Relaxed structures from a DFT study of interstitial Zn at the Sb core of the 30° Shockley partial in GaSb (F-43m)

They can include metastable forms and reference structures, such as a clean host or a free molecule. Learned potentials proposed many of the starting structures, and made any amorphous part.

The defect in the dipole's cell (Ga288Sb288Zn), relaxed in r2SCAN:
577
Lattice="23.1983 -21.2788 1.0439 21.9976 21.2788 -0.9209 0 0 17.3492" pbc="T T T"
Sb 13.519 10.181 -0.388
Ga 31.08 11.08 -0.314
Sb 18.605 6.637 -0.198
Sb 26.133 6.627 -0.164
Ga 21.117 7.513 -0.163
Ga 28.628 7.51 -0.223
Sb 21.09 10.169 -0.176
Sb 28.597 10.164 -0.227
Ga 16.045 11.055 -0.249
Ga 23.598 11.05 -0.17
Sb 16.071 13.719 -0.218
Ga 26.106 14.594 -0.164
Sb 23.711 3.087 -0.079
Ga 18.671 3.982 -0.126
Ga 26.204 3.974 -0.107
Sb 23.603 13.708 -0.132
Ga 18.594 14.596 -0.143
Sb 18.657 17.253 -0.053
Sb 26.143 17.254 -0.084
Ga 16.366 0.446 0.049
Ga 21.179 18.152 -0.023
Zn 9.94 -0.695 0.072
Sb 13.892 -0.471 0.136
Ga 23.833 0.434 0.051
Ga 14.021 -3.125 0.294
Ga 29.065 -3.096 0.264
Sb 31.693 -7.504 0.433
Sb 34.227 -3.878 0.433
Ga 11.577 -6.711 0.48
Ga 34.211 -6.563 0.535
Sb 11.563 -4.068 0.492
Sb 9.076 -7.562 0.643
Ga 6.646 -3.138 0.781
Ga 36.772 -3.036 0.93
Sb 6.787 -0.454 0.958
Ga 4.304 0.47 1.012
Sb 44.579 -0.46 1.191
Ga 42.108 0.448 1.253
Sb 4.577 3.119 1.301
Sb 36.931 -0.391 1.408
Ga 7.126 3.986 1.377
Sb 7.185 6.65 1.477
Ga 37.316 4.054 1.623
Sb 37.356 6.692 1.658
Ga 9.722 7.498 1.69
Sb 12.353 3.047 1.847
Sb 34.831 3.221 1.825
Ga 32.362 7.57 1.797
Sb 32.342 10.21 1.825
Ga 12.258 11.098 1.753
Sb 14.811 6.635 1.866
Sb 29.889 6.638 1.936
Sb 17.313 10.177 1.934
Ga 14.866 3.975 1.953
Ga 29.949 3.982 2.004
Sb 22.375 6.624 2.015
Ga 17.331 7.518 1.956
Ga 24.876 7.503 2.006
Sb 24.843 10.157 1.995
Ga 27.341 11.035 1.953
Ga 19.83 11.055 1.99
Sb 19.845 13.714 2.029
Sb 27.33 13.685 1.991
Ga 22.357 14.599 2.047
Sb 32.518 -0.437 2.129
Sb 19.941 3.092 2.065
Sb 27.465 3.089 2.064
Ga 22.444 3.971 2.076
Sb 22.411 17.257 2.135
Ga 24.92 18.158 2.113
Sb 25.134 -0.454 2.209
Ga 20.078 0.441 2.225
Ga 27.625 0.436 2.166
Sb 17.584 -0.447 2.261
Ga 12.709 0.445 2.328
Sb 20.261 -18.166 2.383
Ga 22.764 -17.265 2.351
Sb 22.833 -14.61 2.43
Ga 25.342 -13.722 2.443
Ga 22.832 -6.64 2.438
Sb 22.772 -3.986 2.368
Ga 17.744 -3.098 2.387
Ga 25.274 -3.105 2.373
Ga 17.849 -13.707 2.493
Sb 17.855 -11.058 2.518
Sb 25.369 -11.065 2.473
Ga 20.352 -10.175 2.472
Ga 27.885 -10.187 2.52
Sb 20.331 -7.523 2.453
Sb 27.879 -7.528 2.492
Ga 15.309 -6.653 2.527
Sb 15.261 -3.999 2.471
Sb 30.353 -3.98 2.476
Ga 32.862 -3.054 2.528
Ga 12.841 -10.19 2.641
Ga 30.394 -6.64 2.574
Sb 10.328 -0.66 2.565
Sb 32.944 -11.099 2.684
Sb 12.817 -7.539 2.659
Sb 35.478 -7.501 2.739
Ga 10.334 -3.289 2.732
Ga 34.806 0.708 2.659
Ga 7.823 -6.721 2.841
Sb 7.833 -4.08 2.92
Ga 38.01 -6.653 2.983
Sb 38.064 -3.992 3.072
Ga 40.613 -3.128 3.169
Sb 3.092 -0.451 3.193
Ga 8.024 0.489 3.183
Ga 0.604 0.454 3.268
Sb 40.881 -0.473 3.404
Ga 38.416 0.392 3.506
Sb 8.411 3.104 3.562
Sb 38.538 3.082 3.732
Ga 36.109 7.571 3.837
Ga 10.992 3.89 3.938
Sb 10.992 6.58 3.899
Ga 33.626 4.174 3.984
Sb 33.59 6.782 3.978
Ga 13.515 7.503 4.007
Sb 13.518 10.182 3.951
Ga 31.094 11.05 4.024
Sb 18.601 6.632 4.142
Ga 28.636 7.515 4.112
Sb 28.599 10.165 4.111
Ga 16.041 11.063 4.091
Sb 16.062 13.729 4.123
Sb 16.157 3.086 4.163
Sb 31.21 3.093 4.155
Ga 18.668 3.976 4.215
Ga 26.205 3.969 4.228
Sb 26.142 6.624 4.17
Ga 21.113 7.509 4.176
Sb 21.088 10.166 4.16
Ga 23.595 11.048 4.168
Sb 23.601 13.705 4.205
Ga 18.587 14.599 4.201
Ga 26.104 14.591 4.177
Ga 31.277 0.411 4.308
Sb 23.714 3.087 4.254
Sb 18.642 17.257 4.297
Sb 26.145 17.25 4.259
Ga 21.163 18.155 4.318
Sb 28.809 -0.456 4.388
Sb 21.384 -0.449 4.383
Ga 16.336 0.442 4.438
Ga 23.873 0.435 4.365
Sb 24.002 -18.161 4.51
Ga 26.523 -17.263 4.525
Ga 21.507 -3.101 4.523
Ga 19.02 -17.272 4.57
Sb 19.084 -14.615 4.642
Sb 26.597 -14.606 4.612
Ga 21.583 -13.724 4.606
Sb 21.601 -11.067 4.636
Ga 24.107 -10.182 4.637
Sb 24.091 -7.527 4.616
Ga 26.601 -6.651 4.645
Ga 19.074 -6.642 4.619
Sb 19.015 -3.989 4.552
Sb 26.546 -3.996 4.564
Ga 29.051 -3.1 4.606
Sb 13.85 -0.473 4.565
Ga 29.121 -13.726 4.681
Sb 29.158 -11.062 4.703
Ga 16.603 -10.178 4.694
Sb 16.581 -7.53 4.68
Ga 14.018 -3.127 4.652
Sb 14.113 -11.071 4.778
Ga 31.683 -10.18 4.825
Sb 31.698 -7.503 4.769
Sb 34.244 -3.88 4.767
Ga 11.57 -6.697 4.868
Ga 34.218 -6.565 4.868
Sb 11.556 -4.048 4.919
Sb 9.079 -7.583 4.987
Ga 6.65 -3.144 5.13
Ga 36.813 -3.08 5.245
Ga 34.892 0.703 5.171
Sb 6.813 -0.475 5.319
Ga 4.345 0.464 5.379
Sb 44.525 -0.455 5.542
Ga 42.041 0.448 5.627
Sb 4.581 3.119 5.644
Sb 37.172 -0.462 5.689
Ga 7.122 4.002 5.721
Sb 7.184 6.66 5.818
Ga 37.342 4.061 5.911
Sb 37.364 6.697 5.98
Ga 9.721 7.504 6.028
Sb 34.872 3.2 6.073
Ga 12.256 11.102 6.091
Sb 12.32 3.021 6.191
Sb 14.799 6.617 6.205
Ga 32.355 7.572 6.184
Sb 32.342 10.207 6.188
Ga 14.848 3.949 6.292
Ga 29.939 3.983 6.303
Sb 22.38 6.626 6.349
Sb 29.882 6.637 6.276
Ga 17.321 7.506 6.294
Ga 24.881 7.503 6.338
Sb 17.308 10.168 6.268
Sb 24.843 10.156 6.331
Ga 19.826 11.046 6.326
Ga 27.341 11.031 6.292
Sb 27.327 13.681 6.332
Sb 32.744 -0.377 6.411
Sb 19.954 3.093 6.4
Sb 27.458 3.087 6.404
Ga 22.452 3.973 6.413
Sb 19.843 13.704 6.362
Ga 22.353 14.593 6.382
Ga 24.908 18.155 6.446
Ga 20.144 0.444 6.54
Ga 27.576 0.433 6.545
Sb 22.404 17.25 6.466
Sb 17.672 -0.458 6.566
Sb 25.1 -0.458 6.566
Sb 20.247 -18.165 6.725
Ga 22.755 -17.265 6.691
Sb 22.769 -3.989 6.705
Ga 17.768 -3.111 6.719
Ga 25.27 -3.109 6.711
Sb 22.828 -14.608 6.768
Ga 17.856 -13.705 6.822
Ga 25.339 -13.717 6.78
Sb 25.37 -11.06 6.809
Ga 20.354 -10.176 6.808
Sb 20.33 -7.524 6.79
Sb 27.888 -7.517 6.829
Ga 22.829 -6.642 6.776
Sb 15.29 -4.018 6.801
Sb 30.376 -3.957 6.807
Ga 12.567 0.412 6.757
Sb 17.857 -11.057 6.852
Ga 27.887 -10.179 6.86
Ga 15.33 -6.671 6.86
Ga 30.406 -6.623 6.908
Ga 32.89 -3.013 6.85
Sb 32.943 -11.095 7.023
Ga 12.859 -10.246 6.968
Sb 12.858 -7.614 6.972
Sb 35.472 -7.498 7.081
Ga 7.822 -6.729 7.177
Ga 10.309 -3.265 7.155
Ga 38.002 -6.648 7.333
Sb 7.819 -4.089 7.274
Sb 38.043 -3.984 7.438
Ga 40.586 -3.113 7.516
Sb 3.059 -0.452 7.508
Ga 7.936 0.479 7.548
Ga 0.596 0.461 7.58
Sb 10.292 -0.674 7.772
Sb 40.76 -0.449 7.786
Ga 38.274 0.487 7.937
Sb 8.39 3.093 7.9
Sb 38.506 3.146 8.082
Sb 10.985 6.582 8.237
Ga 36.117 7.542 8.177
Ga 10.978 3.896 8.276
Ga 33.64 4.005 8.297
Sb 33.627 6.661 8.304
Ga 13.51 7.503 8.343
Sb 13.516 10.181 8.287
Sb 28.595 10.154 8.449
Ga 16.042 11.054 8.426
Ga 31.078 11.064 8.364
Sb 16.175 3.087 8.493
Sb 31.174 3.118 8.483
Ga 18.678 3.984 8.546
Sb 18.608 6.637 8.476
Sb 26.133 6.624 8.51
Ga 21.119 7.512 8.511
Ga 28.627 7.503 8.453
Sb 21.088 10.167 8.499
Ga 23.594 11.046 8.504
Sb 16.067 13.718 8.455
Sb 23.593 13.703 8.544
Ga 18.59 14.595 8.531
Ga 26.094 14.588 8.514
Ga 31.401 0.475 8.554
Sb 23.715 3.085 8.594
Ga 26.206 3.972 8.567
Sb 26.12 17.244 8.596
Sb 18.649 17.252 8.62
Ga 21.166 18.153 8.649
Sb 21.371 -0.452 8.737
Sb 28.908 -0.447 8.688
Ga 16.465 0.449 8.725
Ga 23.851 0.433 8.721
Sb 24.001 -18.158 8.845
Sb 14.02 -0.487 8.814
Ga 19.014 -17.266 8.914
Ga 26.521 -17.256 8.86
Sb 26.595 -14.601 8.947
Ga 21.578 -13.721 8.945
Sb 19.021 -3.996 8.894
Sb 26.553 -3.986 8.9
Ga 21.51 -3.104 8.863
Ga 29.064 -3.097 8.938
Sb 19.077 -14.608 8.982
Ga 29.121 -13.727 9.024
Sb 21.602 -11.064 8.974
Sb 29.156 -11.062 9.044
Ga 16.602 -10.195 9.034
Ga 24.107 -10.178 8.974
Sb 16.583 -7.544 9.022
Sb 24.096 -7.522 8.953
Ga 19.074 -6.649 8.961
Ga 26.606 -6.643 8.981
Ga 14.043 -3.151 8.974
Sb 14.112 -11.096 9.126
Sb 31.692 -7.5 9.108
Sb 34.227 -3.875 9.107
Ga 31.68 -10.177 9.163
Ga 11.614 -6.835 9.171
Ga 34.21 -6.56 9.209
Sb 11.633 -4.221 9.192
Sb 9.082 -7.583 9.321
Ga 6.609 -3.131 9.461
Ga 36.773 -3.034 9.604
Sb 6.639 -0.455 9.644
Ga 4.203 0.486 9.728
Sb 44.551 -0.458 9.856
Ga 42.088 0.451 9.921
Sb 4.562 3.125 9.985
Sb 36.935 -0.388 10.081
Ga 7.122 3.984 10.066
Sb 7.18 6.648 10.161
Ga 37.317 4.053 10.3
Sb 37.356 6.691 10.338
Ga 9.717 7.502 10.368
Ga 12.256 11.1 10.427
Sb 12.366 3.043 10.504
Sb 34.831 3.22 10.5
Sb 14.815 6.635 10.536
Ga 32.362 7.56 10.473
Sb 32.346 10.197 10.501
Ga 14.874 3.975 10.622
Sb 29.888 6.632 10.611
Ga 17.333 7.519 10.63
Sb 17.312 10.177 10.608
Ga 27.344 11.037 10.625
Sb 10.368 -0.682 10.724
Sb 19.952 3.094 10.737
Sb 27.464 3.087 10.74
Ga 22.451 3.974 10.749
Ga 29.948 3.977 10.68
Sb 22.379 6.627 10.688
Ga 24.88 7.506 10.679
Sb 24.846 10.159 10.669
Ga 19.828 11.053 10.664
Sb 19.838 13.711 10.703
Sb 27.336 13.688 10.661
Ga 22.348 14.595 10.721
Sb 32.518 -0.435 10.806
Ga 27.624 0.433 10.844
Sb 22.391 17.252 10.81
Ga 24.893 18.153 10.784
Sb 17.662 -0.455 10.925
Sb 25.133 -0.454 10.889
Ga 12.747 0.435 10.929
Ga 20.134 0.446 10.898
Ga 22.755 -17.26 11.025
Sb 22.774 -3.987 11.045
Ga 25.275 -3.106 11.049
Sb 20.253 -18.164 11.058
Sb 22.827 -14.606 11.105
Ga 25.337 -13.717 11.117
Sb 25.366 -11.061 11.148
Ga 20.353 -10.177 11.148
Sb 20.333 -7.524 11.132
Ga 22.833 -6.641 11.115
Sb 15.297 -4.021 11.138
Ga 17.774 -3.109 11.058
Ga 17.849 -13.709 11.17
Sb 17.855 -11.06 11.196
Ga 27.881 -10.183 11.198
Sb 27.876 -7.525 11.169
Ga 15.332 -6.674 11.198
Sb 30.352 -3.978 11.151
Ga 32.861 -3.052 11.204
Ga 12.863 -10.256 11.32
Sb 12.863 -7.625 11.334
Ga 30.392 -6.638 11.25
Ga 10.351 -3.28 11.307
Ga 34.809 0.707 11.335
Sb 32.941 -11.097 11.36
Sb 35.476 -7.499 11.414
Ga 7.83 -6.709 11.508
Sb 7.845 -4.065 11.577
Ga 38.009 -6.652 11.657
Sb 38.062 -3.991 11.747
Ga 8.09 0.44 11.714
Ga 40.61 -3.127 11.845
Sb 2.991 -0.455 11.872
Ga 0.53 0.462 11.949
Sb 40.88 -0.472 12.082
Ga 38.416 0.392 12.185
Sb 8.441 3.06 12.218
Sb 38.537 3.082 12.411
Ga 36.112 7.564 12.526
Ga 11.012 3.886 12.6
Sb 10.998 6.576 12.566
Sb 13.519 10.183 12.624
Ga 33.627 4.172 12.661
Sb 33.591 6.78 12.656
Ga 13.519 7.505 12.677
Ga 31.094 11.05 12.695
Sb 16.17 3.093 12.83
Sb 31.21 3.092 12.832
Sb 18.607 6.636 12.814
Sb 26.142 6.624 12.845
Ga 21.117 7.513 12.849
Ga 28.636 7.515 12.786
Sb 21.09 10.168 12.834
Sb 28.6 10.165 12.783
Ga 23.596 11.049 12.841
Ga 16.042 11.064 12.765
Sb 16.06 13.73 12.798
Ga 26.103 14.591 12.844
Sb 23.714 3.087 12.931
Ga 18.677 3.982 12.885
Ga 26.205 3.969 12.904
Sb 23.601 13.706 12.877
Ga 18.585 14.598 12.877
Sb 26.139 17.249 12.92
Ga 31.277 0.41 12.986
Sb 18.639 17.256 12.974
Ga 21.158 18.154 12.997
Sb 13.921 -0.473 13.145
Sb 28.808 -0.455 13.067
Sb 21.388 -0.448 13.077
Ga 16.387 0.449 13.058
Ga 23.875 0.436 13.05
Sb 23.987 -18.157 13.185
Ga 19.017 -17.271 13.248
Ga 26.51 -17.253 13.2
Sb 19.021 -3.99 13.236
Sb 26.544 -3.994 13.242
Ga 21.511 -3.1 13.203
Sb 19.082 -14.614 13.32
Sb 26.59 -14.598 13.288
Ga 21.581 -13.723 13.284
Sb 21.599 -11.066 13.315
Ga 24.104 -10.181 13.314
Sb 24.09 -7.526 13.294
Ga 19.078 -6.642 13.301
Ga 26.599 -6.648 13.322
Ga 14.04 -3.13 13.295
Ga 29.05 -3.099 13.283
Ga 29.117 -13.726 13.359
Sb 29.156 -11.061 13.38
Ga 16.606 -10.181 13.376
Sb 16.585 -7.532 13.365
Sb 31.697 -7.502 13.444
Sb 34.244 -3.88 13.442
Sb 14.118 -11.081 13.479
Ga 31.682 -10.179 13.501
Ga 11.588 -6.737 13.488
Ga 34.218 -6.565 13.544
Sb 11.59 -4.095 13.485
Sb 9.085 -7.582 13.649
Ga 6.64 -3.141 13.781
Ga 34.895 0.701 13.848
Ga 36.813 -3.081 13.921
Sb 6.752 -0.46 13.875
Ga 4.29 0.474 14.003
Sb 44.506 -0.456 14.238
Ga 42.028 0.447 14.315
Sb 4.576 3.119 14.308
Sb 37.176 -0.463 14.368
Ga 7.133 3.973 14.369
Sb 7.189 6.64 14.483
Ga 37.343 4.059 14.594
Sb 34.873 3.199 14.75
Sb 37.365 6.696 14.668
Ga 9.725 7.494 14.696
Sb 12.359 3.035 14.845
Ga 12.256 11.098 14.765
Sb 10.228 -0.637 14.864
Sb 14.811 6.632 14.874
Ga 32.355 7.578 14.859
Sb 17.314 10.175 14.942
Sb 32.342 10.215 14.862
Ga 14.867 3.971 14.961
Ga 29.939 3.986 14.979
Sb 22.38 6.628 15.025
Sb 29.882 6.641 14.951
Ga 17.33 7.516 14.966
Ga 24.881 7.506 15.013
Sb 24.846 10.16 15.005
Ga 27.345 11.039 14.963
Ga 19.831 11.05 15.001
Sb 19.847 13.708 15.037
Sb 27.334 13.691 14.998
Sb 32.746 -0.378 15.087
Sb 19.949 3.095 15.076
Sb 27.457 3.089 15.08
Ga 22.45 3.974 15.089
Ga 22.358 14.595 15.056
Sb 22.412 17.252 15.14
Ga 24.919 18.154 15.115
Sb 17.63 -0.449 15.249
Ga 20.114 0.445 15.225
Ga 27.575 0.436 15.225
Sb 25.098 -0.456 15.251
Ga 12.631 0.412 15.29
Sb 20.244 -18.166 15.402
Ga 22.751 -17.263 15.369
Sb 22.826 -14.608 15.446
Sb 22.767 -3.987 15.387
Ga 17.758 -3.101 15.394
Ga 25.268 -3.107 15.39
Ga 17.855 -13.704 15.503
Ga 25.336 -13.715 15.458
Sb 17.856 -11.055 15.535
Sb 25.369 -11.058 15.486
Ga 20.353 -10.174 15.488
Ga 27.887 -10.177 15.535
Sb 20.328 -7.522 15.474
Sb 27.888 -7.516 15.505
Ga 15.32 -6.657 15.535
Ga 22.828 -6.641 15.456
Sb 15.276 -4.003 15.474
Sb 30.376 -3.957 15.483
Ga 32.89 -3.014 15.526
Ga 30.407 -6.623 15.583
Sb 32.944 -11.102 15.696
Ga 12.851 -10.214 15.653
Sb 12.838 -7.572 15.653
Ga 10.322 -3.212 15.659
Sb 35.472 -7.501 15.756
Ga 7.83 -6.713 15.839
Sb 7.837 -4.066 15.917
Ga 38.002 -6.649 16.009
Sb 38.044 -3.986 16.114
Ga 7.966 0.507 16.063
Ga 40.587 -3.115 16.195
Sb 3.085 -0.455 16.176
Ga 0.615 0.457 16.26
Sb 40.761 -0.452 16.475
Ga 38.275 0.483 16.619
Sb 8.421 3.098 16.56
Sb 38.509 3.141 16.761
Ga 11.012 3.888 16.938
Sb 10.994 6.577 16.907
Ga 36.11 7.562 16.857
Ga 33.64 4.009 16.971
Sb 33.626 6.666 16.979
Ga 13.517 7.503 17.016
Ga 31.403 0.477 17.228
Sb 16.163 3.092 17.169
Sb 31.175 3.12 17.158
Sb 21.345 -0.449 17.421
Sb 28.912 -0.446 17.362
Sb 24.007 -18.16 17.517
Ga 26.527 -17.258 17.53
Ga 21.497 -3.101 17.541
Ga 19.016 -17.268 17.592
Sb 26.599 -14.603 17.62
Ga 21.58 -13.722 17.623
Sb 24.097 -7.523 17.629
Ga 19.063 -6.64 17.639
Sb 19.004 -3.986 17.574
Sb 26.555 -3.986 17.576
Sb 19.079 -14.61 17.659
Ga 29.126 -13.734 17.688
Sb 21.603 -11.065 17.651
Sb 29.159 -11.067 17.713
Ga 16.595 -10.182 17.712
Ga 24.109 -10.179 17.651
Sb 16.568 -7.53 17.702
Ga 26.608 -6.642 17.656
Sb 14.1 -11.068 17.81
Ga 31.683 -10.182 17.836
